revTPSS predicts that a neutral missing Ge atom (v_Ge) in Sr4GeS5 (space group I4) (40-atom cell, chemical potentials of the pure elements) (remark: doubtful: it includes the strain energy of another functional's geometry) has a defect formation energy of 1.64 eV.
SevenNet-0 (machine-learned potential) predicts that neutral antisite P on the Pd sublattice (P_Pd) (4-fold site) in AuPd3La2P4 (space group P-4m2) (40-atom cell, chemical potentials of the pure elements) has a defect formation energy of 1.08 eV.
vdW-DF3-opt2 predicts that neutral antisite Pt on the Cu sublattice (Pt_Cu) in CuPtMg4 (space group I422) (48-atom cell, chemical potentials of the pure elements) (remark: doubtful: it includes the strain energy of another functional's geometry) has a defect formation energy of -1.61 eV.
rev-vdW-DF2 predicts that a neutral missing In atom (v_In) (site 3 of 6) in AlIn6As2Sb5 (space group Cm) (42-atom cell, chemical potentials of the pure elements) (remark: doubtful: it includes the strain energy of another functional's geometry) has a defect formation energy of 1.59 eV.
HSE06 predicts that a neutral missing S atom (v_S) (site 1 of 5) in Zn2Pb3S5 (space group Cm) (30-atom cell, chemical potentials of the pure elements) (remark: doubtful: it includes the strain energy of another functional's geometry) has a defect formation energy of 3.60 eV.
PET-MAD-S 1.6 (machine-learned potential) gives a neutral Sn vacancy in Si3Ge2Sn (space group I-4m2) (30-atom cell, from the pure elements) a defect formation energy of 1.66 eV.
MACE-MPA-0 (machine-learned potential) gives a neutral O interstitial in Sr2Au2Al (space group Fdd2) (30-atom cell, from the pure elements) a defect formation energy of -4.69 eV.
PBEsol gives a neutral missing Si atom (v_Si) in PtRhSi (space group F-43m) (48-atom cell, chemical potentials of the pure elements) a defect formation energy of 5.02 eV.
PET-OMat-S (machine-learned potential) predicts that neutral B in an interstitial position (B_i) in PtIrW2 (space group P4/mmm) (36-atom cell, chemical potentials of the pure elements) has a defect formation energy of 0.85 eV.
PET-OMat-S (machine-learned potential) predicts that neutral antisite In on the Pd sublattice (In_Pd) (site 1 of 5) in InPd14Mg (space group P4/mmm) (32-atom cell, chemical potentials of the pure elements) has a defect formation energy of -1.68 eV.
r2SCAN predicts that a neutral H interstitial in SrVNiAs2 (space group I-4m2) (25-atom cell, from the pure elements) has a defect formation energy of 0.43 eV.
r2SCAN predicts that a neutral missing Zn atom (v_Zn) (site 1 of 3) in Ga3InZn4Ca2 (space group P-4m2) (30-atom cell, chemical potentials of the pure elements) has a defect formation energy of 1.42 eV.
PBEsol predicts that a neutral Pd vacancy (site 2 of 4) in Pd9AgZn2 (space group P4/mmm) (48-atom cell, from the pure elements) has a defect formation energy of 1.36 eV.
r2SCAN+SOC gives neutral interstitial In (In_i) in BiIn3Au12 (space group Amm2) (32-atom cell, chemical potentials of the pure elements) (remark: doubtful: it includes the strain energy of another functional's geometry) a defect formation energy of 1.05 eV.
SevenNet-0 (machine-learned potential) predicts that a neutral missing Pt atom (v_Pt) (next to 2 Mn, 8 Pt and 2 Y) in Pt6MnY (space group P4/mmm) (32-atom cell, chemical potentials of the pure elements) has a defect formation energy of 1.43 eV.
HSE06 gives a neutral missing Pt atom (v_Pt) (site 1 of 3) in AgPt5 (space group P4/mmm) (in the platinum-rich limit, using a cell of 24 atoms) (remark: doubtful: it includes the strain energy of another functional's geometry) a defect formation energy of 0.50 eV.
PBEsol gives a neutral Y vacancy in Y2Pd3CuGa4 (space group P-4m2) (30-atom cell, from the pure elements) a defect formation energy of 3.89 eV.
LDA gives neutral interstitial Bi (Bi_i) in Bi2Ti6N (space group P-3m1) (27-atom cell, chemical potentials of the pure elements) (remark: doubtful: it includes the strain energy of another functional's geometry) a defect formation energy of 3.31 eV.
r2SCAN gives a neutral missing Ge atom (v_Ge) in Rh6SrGe3Si (space group P-6m2) (33-atom cell, chemical potentials of the pure elements) a defect formation energy of 3.47 eV.
PBEsol gives a neutral Ga vacancy in YGaAl2 (space group P4/mmm) (32-atom cell, from the pure elements) a defect formation energy of 1.72 eV.
MACE-MPA-0 (machine-learned potential) gives a neutral missing O atom (v_O) in inverse perovskite AuRb3O (40-atom cell, chemical potentials of the pure elements) a defect formation energy of 2.67 eV.
LDA predicts that a neutral missing Na atom (v_Na) in NaSO2Br (space group P21/m) (30-atom cell, chemical potentials of the pure elements) (remark: doubtful: it includes the strain energy of another functional's geometry) has a defect formation energy of 4.39 eV.
PET-OMat-S (machine-learned potential) predicts that neutral antisite Co on the Ru sublattice (Co_Ru) (next to 3 Co and 9 Ru) in CoRu3 (space group P-6m2) (in the cobalt-rich limit, using a cell of 36 atoms) has a defect formation energy of 0.33 eV.
PBEsol gives a neutral Ta vacancy in TaNi3 (space group Pm-3n) (32-atom cell, Ni-rich) a defect formation energy of 3.20 eV.
r2SCAN gives a neutral Zn-on-Te antisite in CdZn3Se3Te (space group R3m) (32-atom cell, from the pure elements) a defect formation energy of 3.82 eV.
r2SCAN+rVV10 predicts that neutral antisite Cu on the Ni sublattice (Cu_Ni) in AlCu2Ni (space group Cm) (36-atom cell, chemical potentials of the pure elements) has a defect formation energy of 0.23 eV.
PBEsol gives a neutral missing Al atom (v_Al) (site 4 of 4) in Al4Ga3P6As (space group R3m) (42-atom cell, chemical potentials of the pure elements) (remark: doubtful) a defect formation energy of 4.96 eV.
MACE-MPA-0+D3(BJ) (machine-learned potential) gives a neutral Ge interstitial in Ge3SiC4 (space group P-6m2) (32-atom cell, from the pure elements) a defect formation energy of -3.11 eV.
r2SCAN gives a neutral missing Ag atom (v_Ag) (site 1 of 2) in AlAg6Mg (space group P-6m2) (24-atom cell, chemical potentials of the pure elements) a defect formation energy of 0.77 eV.
r2SCAN predicts that a neutral missing As atom (v_As) in Ga2In2P3As (space group Fmm2) (32-atom cell, chemical potentials of the pure elements) has a defect formation energy of 2.87 eV.
PBEsol predicts that a neutral Si-on-Ir antisite in SrIr2Si2 (space group I4/mmm) (45-atom cell, from the pure elements) has a defect formation energy of 2.41 eV.
r2SCAN predicts that neutral antisite P on the As sublattice (P_As) (site 4 of 5) in Al4In3P2As5 (space group Cm) (42-atom cell, chemical potentials of the pure elements) has a defect formation energy of -0.10 eV.